r2SCAN, from the optical spectrum gives La₂CoSn₄ [Amm2] (wavelength: 633, thickness: 10) a plasma energy of the free electrons of 2.08 eV.